Calculated properties

Mg3ZnO4 (space group Pm-3m), -1.6% biaxial strain in the (001) plane / DFT (PBE) / lowest q = 0 optical phonon frequency ν_opt (minus sign if imaginary) 167.0 cm^-1 / average electronic part of the relative permittivity 3.683
trigonal ordered Si0.5Ge0.5 (space group #156) / GFN1-xTB (tight binding) / lowest q = 0 optical phonon frequency ν_opt (minus sign if imaginary) 47.67 cm^-1
BN, sheet, isotropic in-plane strain of +2.4% / DFT (PBEsol) / lowest q = 0 optical phonon frequency ν_opt (minus sign if imaginary) 806.8 cm^-1
hexagonal ordered In0.5Ga0.5S (space group #187) / optB86b-vdW / lowest q = 0 optical phonon frequency ν_opt (minus sign if imaginary) 26.24 cm^-1
hexagonal Fe2PI (space group #187) / PET-OMat-S (machine-learned potential) / lowest q = 0 optical phonon frequency ν_opt (minus sign if imaginary) 77.09 cm^-1
ZrS2, sheet, in the SnS2 lattice / DFT (PBE) / lowest q = 0 optical phonon frequency ν_opt (minus sign if imaginary) 144.3 cm^-1
zinc-blende GaN (space group F-43m), -1.2% biaxial strain in the (110) plane / PW91 / lowest q = 0 optical phonon frequency ν_opt (minus sign if imaginary) 567.8 cm^-1
BaAl2ZrO6 (space group P4/mmm) / SevenNet-l3i5 (machine-learned potential) / lowest q = 0 optical phonon frequency ν_opt (minus sign if imaginary) -218.8 cm^-1
cubic Li2NaAs (space group #225) / SCAN / lowest q = 0 optical phonon frequency ν_opt (minus sign if imaginary) 164.6 cm^-1
orthorhombic BaZrGa2Pb2 (space group #38) / PET-OMat-S (machine-learned potential) / lowest q = 0 optical phonon frequency ν_opt (minus sign if imaginary) 29.96 cm^-1
hexagonal NbMoS2Se2 (space group #187) / GFN1-xTB (tight binding) / lowest q = 0 optical phonon frequency ν_opt (minus sign if imaginary) 10.27 cm^-1
cubic HgZn2Pb (space group #216) / PET-OMat-S (machine-learned potential) / lowest q = 0 optical phonon frequency ν_opt (minus sign if imaginary) 16.65 cm^-1
rhombohedral ordered Hg0.5Zn0.5S (space group #160), P = 6 GPa / DFT (PBE) / lowest q = 0 optical phonon frequency ν_opt (minus sign if imaginary) 28.19 cm^-1
monoclinic Co3Ni (space group #10) / MACE-MPA-0 (machine-learned potential) / lowest q = 0 optical phonon frequency ν_opt (minus sign if imaginary) 108.9 cm^-1
tetragonal ordered Ba0.5Sr0.5TiO3 (space group #107) / DFT (PBE) / lowest q = 0 optical phonon frequency ν_opt (minus sign if imaginary) -97.44 cm^-1 / average electronic part of the relative permittivity 5.894 / n_∞ (orientational average) 2.428 [measured: Ba0.5Sr0.5TiO3 (alloy, Pm-3m): electronic permittivity = 5.72 (298 K, square of refractive index, film deposited at 40% OMR, refractive index squared), refractive index = 2.45 (film, at 470 nm, 298 K)]
monoclinic ordered AlAs0.25P0.25Sb0.5 (space group #6) / DFT (PBE) / lowest q = 0 optical phonon frequency ν_opt (minus sign if imaginary) 60.50 cm^-1
MgHgS2 (space group R3m), -3% biaxial strain in the (0001) plane / vdW-DF-cx / lowest q = 0 optical phonon frequency ν_opt (minus sign if imaginary) 35.47 cm^-1
AlB2-type WB2 / DFT (PBEsol) / lowest q = 0 optical phonon frequency ν_opt (minus sign if imaginary) 216.4 cm^-1
cubic Ti3AlC (space group #221) / MACE-MPA-0 (machine-learned potential) / lowest q = 0 optical phonon frequency ν_opt (minus sign if imaginary) 180.2 cm^-1
tetragonal MnNiAg2 (space group #123) / MACE-MPA-0 (machine-learned potential) / lowest q = 0 optical phonon frequency ν_opt (minus sign if imaginary) 111.7 cm^-1
tetragonal GeGaSbSe4 (space group #119) / PET-OMat-S (machine-learned potential) / lowest q = 0 optical phonon frequency ν_opt (minus sign if imaginary) -129.3 cm^-1
rhombohedral ordered HgSe0.5Te0.5 (space group #160) / MACE-MPA-0 (machine-learned potential) / lowest q = 0 optical phonon frequency ν_opt (minus sign if imaginary) 24.03 cm^-1
GaS, sheet, isotropic in-plane strain of +3% / DFT (PBE) / lowest q = 0 optical phonon frequency ν_opt (minus sign if imaginary) 65.60 cm^-1
trigonal Fe3CoPd2 (space group #156) / PET-OMat-S (machine-learned potential) / lowest q = 0 optical phonon frequency ν_opt (minus sign if imaginary) -61.48 cm^-1